Computed values

When an O atom (neighbours Ga at 1.88 Å (which has 5 O), Ga at 1.88 Å (4 O), Ga at 2.06 Å (5 O)) in amorphous oxide of In and Ga in the atomic ratio 1:5 (defect-free, quenched sample 5, 1 eV broadening, energy scale calibrated to ZnO's measured peak) is calculated with r2SCAN with a full core hole (remark: not checked against measurements; a learned potential made the glass), the oxygen K-edge photoabsorption cross section at peak 1 of 3 is 1.36 Mb, the O K-edge XANES peak height (absolute cross section, 2nd of 3 peaks) is 0.88 Mb and the O K-edge NEXAFS cross section at the 3rd of 3 maxima is 0.50 Mb.
When an O atom (neighbours Zn at 1.90 Å (which has 4 O), Zn at 1.94 Å (3 O), Zn at 2.01 Å (4 O), Zn at 2.06 Å (3 O); 2.82 Å from the defect) at an O vacancy (charge 0; the missing O was bonded to 4 Zn; nearest metals Zn at 1.5 Å, Zn at 1.7 Å, Zn at 2.0 Å, Zn at 2.1 Å and Zn at 2.8 Å) in amorphous oxide of Ga and Zn in the atomic ratio 1:5 (1 eV broadening, energy scale calibrated to ZnO's measured peak) is calculated with r2SCAN with half a core hole (remark: not checked against measurements; a learned potential made the glass), the oxygen K-edge photoabsorption cross section at peak 1 of 3 is 1.14 Mb, the O K-edge XANES peak height (absolute cross section, 2nd of 3 peaks) is 0.51 Mb and the O K-edge NEXAFS cross section at the 3rd of 3 maxima is 0.49 Mb.
When an O atom (neighbours Ga at 1.83 Å (which has 4 O), Ga at 1.83 Å (4 O), In at 2.28 Å (6 O)) in InGaZnO4 in a low-density amorphous state at 5.24 g/cm³ (defect-free, quenched sample 7, 1 eV broadening, energy scale calibrated to ZnO's measured peak) is calculated with r2SCAN with a full core hole (remark: not checked against measurements; a learned potential made the glass), the oxygen K-edge photoabsorption cross section at peak 1 of 4 is 0.90 Mb, the O K-edge XANES peak height (absolute cross section, 2nd of 4 peaks) is 0.96 Mb, the O K-edge NEXAFS cross section at the 3rd of 4 maxima is 0.77 Mb and the O K-edge NEXAFS peak height (absolute cross section, 4th of 4 peaks) is 0.46 Mb.
We ran LAK with a full core hole on r2SCAN geometries on an O atom (neighbours Zn at 1.94 Å (which has 4 O), Zn at 2.04 Å (4 O), Zn at 2.05 Å (5 O), In at 2.06 Å (5 O)) in amorphous oxide of In and Zn in the atomic ratio 1:5 (defect-free, quenched sample 4, 1 eV broadening, energy scale calibrated to ZnO's measured peak) (remark: not checked against measurements; a learned potential made the glass) and found that its oxygen K-edge photoabsorption cross section at peak 1 of 2 is 1.02 Mb and its O K-edge XANES peak height (absolute cross section, 2nd of 2 peaks) is 0.66 Mb.
When an O atom (neighbours Ga at 1.82 Å (which has 4 O), In at 2.08 Å (4 O), In at 2.17 Å (5 O); 2.42 Å from the defect) at an O vacancy (charge +2; the missing O was bonded to 3 In and 1 Ga; nearest metals Ga at 2.2 Å, In at 2.3 Å, In at 2.8 Å and Ga at 3.9 Å) in amorphous In-Ga-Zn oxide (In:Ga:Zn = 10:1:1) (1 eV broadening, energy scale calibrated to ZnO's measured peak) is calculated with LAK with a full core hole on r2SCAN geometries (remark: not checked against measurements; a learned potential made the glass; includes a lasting rearrangement of the glass), the oxygen K-edge photoabsorption cross section at peak 1 of 2 is 0.88 Mb and the O K-edge XANES peak height (absolute cross section, 2nd of 2 peaks) is 0.95 Mb.
We ran r2SCAN with half a core hole on an O atom (neighbours In at 2.10 Å (which has 5 O), In at 2.13 Å (6 O), Zn at 2.14 Å (5 O), In at 2.18 Å (5 O)) in amorphous oxide of In and Zn in the atomic ratio 5:1 (defect-free, quenched sample 7, 1 eV broadening, energy scale calibrated to ZnO's measured peak) (remark: not checked against measurements; a learned potential made the glass) and found that its oxygen K-edge photoabsorption cross section at peak 1 of 4 is 0.97 Mb, its O K-edge XANES peak height (absolute cross section, 2nd of 4 peaks) is 0.95 Mb, its O K-edge NEXAFS cross section at the 3rd of 4 maxima is 0.86 Mb and its O K-edge NEXAFS peak height (absolute cross section, 4th of 4 peaks) is 0.55 Mb.
We ran r2SCAN with a full core hole on an O atom (of a hydroxyl; neighbours Ga at 2.03 Å (which has 5 O), In at 2.22 Å (6 O), In at 2.23 Å (5 O); H at 0.963 Å; 0.96 Å from the defect) at interstitial H (charge +1; as a hydroxyl; nearest metals Zn at 2.4 Å, Ga at 2.5 Å, Ga at 2.5 Å, In at 2.7 Å and In at 2.8 Å) in amorphous In-Ga-Zn-O (In:Ga:Zn = 1:4:1) (1 eV broadening, energy scale calibrated to ZnO's measured peak) (remark: not checked against measurements; a learned potential made the glass) and found that its oxygen K-edge photoabsorption cross section at peak 1 of 2 is 1.58 Mb and its O K-edge XANES peak height (absolute cross section, 2nd of 2 peaks) is 0.71 Mb.
When an O atom (neighbours Ga at 1.79 Å (which has 4 O), In at 2.06 Å (6 O)) in amorphous In-Ga-Zn-O (In:Ga:Zn = 2:3:1) (defect-free, quenched sample 2, 1 eV broadening, energy scale calibrated to ZnO's measured peak) is calculated with r2SCAN with a full core hole (remark: not checked against measurements; a learned potential made the glass), the oxygen K-edge photoabsorption cross section at peak 1 of 3 is 1.00 Mb, the O K-edge XANES peak height (absolute cross section, 2nd of 3 peaks) is 0.76 Mb and the O K-edge NEXAFS cross section at the 3rd of 3 maxima is 0.30 Mb.
When an O atom (neighbours Ga at 1.88 Å (which has 4 O), Ga at 1.88 Å (4 O), Ga at 2.03 Å (5 O); 3.34 Å from the defect) at an O vacancy (charge 0; the missing O was bonded to 2 Ga and 2 Zn; nearest metals Zn at 2.1 Å, Ga at 2.2 Å, Ga at 2.2 Å, Zn at 2.3 Å and Ga at 3.5 Å) in amorphous Ga-Zn oxide (Ga:Zn = 2:1) (1 eV broadening, energy scale calibrated to ZnO's measured peak) is calculated with r2SCAN with half a core hole (remark: not checked against measurements; a learned potential made the glass), the oxygen K-edge photoabsorption cross section at peak 1 of 2 is 1.18 Mb and the O K-edge XANES peak height (absolute cross section, 2nd of 2 peaks) is 1.19 Mb.
When an O atom (neighbours Ga at 1.93 Å (which has 4 O), In at 2.11 Å (5 O), In at 2.28 Å (6 O), In at 2.44 Å (6 O)) in amorphous oxide of In and Ga in the atomic ratio 2:1 (defect-free, quenched sample 6, 1 eV broadening, energy scale calibrated to ZnO's measured peak) is calculated with LAK with a full core hole on r2SCAN geometries (remark: not checked against measurements; a learned potential made the glass), the oxygen K-edge photoabsorption cross section at peak 1 of 2 is 1.45 Mb and the O K-edge XANES peak height (absolute cross section, 2nd of 2 peaks) is 0.59 Mb.
We ran LAK with a full core hole on r2SCAN geometries on an O atom (neighbours In at 2.04 Å (which has 6 O), In at 2.08 Å (6 O), In at 2.19 Å (6 O)) in amorphous In-Ga-Zn-O (In:Ga:Zn = 3:1:2) (defect-free, quenched sample 7, 1 eV broadening, energy scale calibrated to ZnO's measured peak) (remark: not checked against measurements; a learned potential made the glass) and found that its oxygen K-edge photoabsorption cross section at peak 1 of 2 is 1.12 Mb and its O K-edge XANES peak height (absolute cross section, 2nd of 2 peaks) is 0.75 Mb.